Computed values

Crystal	Case	Method	d(Si-O) of the new bond, product [angstrom]	d(N-Hf) of the new bond, product [angstrom]
monoclinic-phase HfO$_{2}$($\bar{1}$11) with no adsorbates	reaction SiH2(NEt2)2 → SiH2(NEt2)* + NEt2* (dissociative adsorption), 1.31 nm² surface cell	r²SCAN+rVV10	1.64	2.11